Task: estimate the harmonic transition-state theory on RPBE//rev-vdW-DF2 result for the reaction Al(CH3CH(CH2)CH3)3F* → Al(CH3CH(CH2)CH3)3* + F* on Al-terminated RuAl(100) (remark: only an estimate, as no saddle converged).
Answer: log10 of the forward rate constant in s⁻¹ (200 °C) 6.9, log10 of the forward rate constant in s⁻¹ (300 °C) 8.0 and log10 of the forward rate constant in s⁻¹ (400 °C) 8.8

Q: What does HSE06 give for an interfacial N dangling bond backed by three Ga, with F added, in SiO2 on the polar faces of GaN (1.1 Å into the GaN from interface 2, the N face, (000-1), of GaN against SiO2) (remark: one site in one model; a lower structure may be missing; the passivant doesn't stay bonded at the defect; the defect moves or rebonds away from this site; this method missed its lab check)?
A: The transition level above valence band of GaN (0/-2) is 2.29 eV.

Q: What does rev-vdW-DF2//r2SCAN+rVV10 give for the etch step (*Ge)2(*SiCl)GeCl → the surface without it + GeCl2(g) (GeCl2 leaving, with its neighbour's Cl; once the site has reacted with 1 Cl2) on bare Si0.5Ge0.5(100) in the p(2×2) buckled-dimer reconstruction (1.22 nm² cell) (remark: r2SCAN+rVV10 missed its lab check on desorption; for the first to leave a perfect terrace; one random arrangement of the alloy)?
A: The reaction energy (to the separated products) is 3.99 eV.

Task: estimate the r2SCAN+rVV10 result for Ni_1 on Rh(110) (remark: this method missed its lab check on barriers; the slab's magnetism may be an artefact).
Answer: hopping diffusion barrier in the easiest direction 0.433 eV, hopping diffusion barrier in the second easiest direction 1.350 eV and barrier for exchange with a surface atom 0.692 eV

Q: What does r2SCAN + transition-state theory give for a V_O with two trapped H atoms in a-InGaZnO4 quenched at 270 K/ps (mean over sites) (remark: a learned potential made the glass; not checked against measurements; in r2SCAN it would probably ionise first at some sites)?
A: The log10 of the lowest-barrier hop's rate per second (charge 0, from two H on metals to one H on metal and a hydroxyl, at 100 °C) is -1.7, the log10 of the lowest-barrier hop's rate per second (charge 0, from two H on metals to one H on metal and a hydroxyl, at 250 °C) is 2.6 and the log10 of the lowest-barrier hop's rate per second (charge 0, from two H on metals to one H on metal and a hydroxyl, at 400 °C) is 5.1.

Q: What does r2SCAN give for an O atom (bonded to 1 In and 2 Ga at 1.91 to 2.26 Å) in amorphous In-Ga-Zn oxide (In:Ga:Zn = 3:2:1) (defect-free, quenched sample 8) (remark: such values missed their lab check; a learned potential made the glass)?
A: The quadrupole coupling C_Q of ¹⁷O is 5.61 MHz and the field-gradient asymmetry η is 0.37.

Q: What does rev-vdW-DF2//r2SCAN+rVV10 give for the reaction H2O(g) + C2H5* → OH* + C2H6(g) (exchange with a surface group; the molecule's H atom bonds to the surface group's C atom, and the rest of the molecule stays on the surface) at a surface Ga atom on otherwise clean GaN(11-20) (a neighbouring N bears H, 1.14 nm² cell) (remark: not checked against measurements; the path ends above the lowest product, and the step's own rise may be far lower)?
A: The overall barrier (largest rise from any state to a later one, desorption included) is 1.32 eV.

Task: estimate the RPBE at r2SCAN's lattice result for Si on Al's site next to Zr on Al's site in α-Al2O3 [R-3c] (charge 0, C3 symmetry, atom: the defect's Si, with 3 O as neighbours).
Answer: single-atom (Einstein) wavenumber (stiffest axis, with all other atoms held) 528 cm-1

Q: What does r2SCAN+rVV10 give for anatase TiO2 with 1 Sc for Ti and 1 V for Ti in 16 formula units (lowest arrangement found, stress-free) (remark: this method missed its lab check; these methods wrongly put other TiO2 phases below rutile)?
A: The energy relative to the rutile phase is 7.9 meV per formula unit.

Task: estimate the HSE06 result for an Os-for-Al substitution (OsAl) in wurtzite aluminum nitride (charge +2, spin 1/2, about Cs symmetry, nucleus: Al with 4 N at 1.86 to 1.95 Å, 3.24 Å from the atom with the most spin, mean of 2 alike) (remark: the isotropic part lacks core polarization).
Answer: isotropic ²⁷Al hyperfine coupling a 9.24 MHz and axial ²⁷Al hyperfine coupling b (A∥ = a + 2b) 1.31 MHz

Task: estimate the ωB97X-D3(BJ) result for the transition state of the gas-phase reaction Ru(acac)2(CO)2 + C6H5OH → Ru(OC6H5)(acac)(CO)2 + Hacac (singlet path; second reactant: a molecular model of a phenolic hydroxyl; surface modeled: an oxidised carbon mask, or a resist; Hacac: acetylacetone (enol), acac: acetylacetonate).
Answer: Ru-O distance (breaking bond) 2.06 Å, Ru-O Mayer bond order (breaking bond) 0.45, H-O distance (breaking bond) 1.30 Å, H-O Mayer bond order (breaking bond) 0.36, Ru-O distance (forming bond) 2.11 Å and Ru-O Mayer bond order (forming bond) 0.40

Task: estimate the r2SCAN result for Re dissolved in trimolybdenum silicide (Mo3Si) [Pm-3n] (rich limits set by the pure elements or spontaneous vacancies, ignoring other compounds) (remark: not checked against measurements).
Answer: equilibrium activation energy of diffusion as an interstitial, from its most stable site (Mo-rich) 8.46 eV and equilibrium activation energy of diffusion as an interstitial, from its most stable site (Si-rich) 8.90 eV

Task: estimate the r2SCAN + one-dimensional multiphonon theory with HSE06 coupling result for a Fe-for-La substitution (FeLa) in hexagonal lanthanum(III) oxide (net spin 6 μB at charge +3 and 7 μB at charge +2, in a metastable form at charge +3) (remark: the same atoms are lower as another defect; may be a broken-symmetry spin state; the spin is unsure; a lower electronic state was found; the host also self-traps holes; from an extrapolated curve; such values missed their lab check badly, and real capture can be far faster).
Answer: direct multiphonon capture cross-section at 300 K (hole capture at charge +2) 1.7e-20 cm²

Task: estimate the HISS result for a near-interface Si dangling bond with one Si–Si and two Si–O back bonds in a stack of SiO2 on Si0.75Ge0.25(110) coherently strained to Si (1.4 Å into the amorphous SiO2 from interface 1, total charge 0, reaction: Si-H + NH3 → Si-NH2 + H2) (remark: one path at one site in one model; an end point may not be fully relaxed; not checked against measurements).
Answer: energy of the final state relative to the neutral passivated site alone and NH3 in the gas 0.38 eV

Task: estimate the ωB97X-D3(BJ) result for the gas-phase protolysis B(CH3)3 + CH3C(O)OH → B(CH3)2(OC(CH3)(O)) + CH4.
Answer: activation entropy at 298 K and 1 bar (from separated reactants, singlet path) -195.5 J/(mol K) and zero-point contribution to the activation enthalpy (from separated reactants, singlet path) 1.5 kJ/mol

Task: estimate the HSE06 result for O interstitial near the Si(001) interface with HfO2 (0.5 Å into the amorphous HfO2 from interface 1, the upper (001) face of Si against HfO2, bonded to 1 Hf + 2 Si at charge 0, bonded to 1 Hf + 1 Si at charge -2) (remark: one site in one model; its rebonding leaves an atom further out short of a bond; this method missed its lab check).
Answer: isotropic Si-29 hyperfine coupling of the atom with the most spin (charge state -1) -209.7 MHz

Task: estimate the optB86b-vdW on r2SCAN geometries result for Ca migration by the vacancy mechanism in Ni2Al3 [P-3m1] (on Al's site, paired with a vacancy of Al) (remark: not checked against measurements; the host rearranges differently round the pair and the lone vacancy).
Answer: solute-vacancy binding energy (positive if they attract) 2.09 eV

Q: What does r2SCAN+rVV10 give for a single Mg atom adsorbed on clean TiN(100) (unreacted with the surface) (remark: this method missed its lab check)?
A: The binding energy against the free atom (positive if bound) is 0.83 eV.

Task: estimate the LAK on r2SCAN geometries result for 4H-SiC (P63mc) with Mg on 6.25% of the C sites (3.0×10²¹ cm⁻³) (periodic array of neutral dopants, site beside 4 Si (quasi-cubic), at the undoped r2SCAN lattice, site symmetry 1, no spin-orbit coupling) (remark: not checked against measurements; the structure may be peculiar to so small a cell; another form is close in energy, and other methods may prefer it).
Answer: shift on doping of the lowest level into which the valence band edge splits -0.219 eV, spectral weight of the lowest level into which the valence band edge splits 39 %, shift on doping of the second-lowest level into which the valence band edge splits -0.166 eV and spectral weight of the second-lowest level into which the valence band edge splits 32 %

Q: What does r2SCAN with HSE06 band edges give for a Ce-for-B substitution (CeB) in Al7BN8 [Cm] (an ordered alloy) (remark: such peaks were too low in GaN; not checked against measurements)?
A: The emission peak if radiative (hole capture at charge 0) is 1.97 eV.

Task: estimate the r2SCAN result for the bound B–vacancy pair, with the vacancy on the Si site, in tantalum disilicide (TaSi2) [P6222] (B next to 7 Si and 5 Ta) (remark: not checked against measurements).
Answer: binding energy of interstitial B to the vacancy (positive if they attract, without zero-point energy) 2.13 eV and binding energy of interstitial B to the vacancy (positive if they attract, with zero-point energy) 2.19 eV

Q: What does rev-vdW-DF2//r2SCAN+rVV10 give for the reaction Zr(OH)4* → Zr vacancy + Zr(OH)4(g) at a top Zr atom (originally bonded to 6 F) on ZrF4 (β polymorph), (100) surface (1.54 nm² cell) (remark: not checked against measurements)?
A: The desorption energy of the etch product is 3.50 eV.

Task: estimate the ωB97M-V/SMD//B3LYP-D4 with no outer waters result for the aqueous conversion of [Hf(C2O4)3(H2O)2]²⁻ (square antiprismatic, singlet, ligand bound by 6 carboxyl O) to [Hf(C2O4)3(H2O)]²⁻ (capped octahedral, singlet, ligand bound by 6 carboxyl O) (balanced by liquid water; ligand, in any protonation state: oxalate) (remark: not checked against measurements).
Answer: standard Gibbs energy change at 25 °C 11.5 kJ/mol

Task: estimate the r2SCAN result for an In atom (bonded to 6 O; to 7 O without the defect; 2.93 Å from the defect) at interstitial H (charge +1; as a hydroxyl; nearest metals Ga at 2.3 Å, In at 2.7 Å, In at 2.7 Å, In at 2.9 Å and In at 2.9 Å) in amorphous In-Ga-Zn oxide (In:Ga:Zn = 3:1:2) (remark: not checked against measurements; a learned potential made the glass; includes a lasting rearrangement of the glass; without the cell's charged background, about 0.2 eV higher per unit of positive charge; with the core hole its sign may differ).
Answer: initial-state In 1s binding-energy shift (relative to its element's mean in the defect-free film) -0.08 eV and initial-state In 1s binding-energy shift (relative to the same atom without the defect) -0.20 eV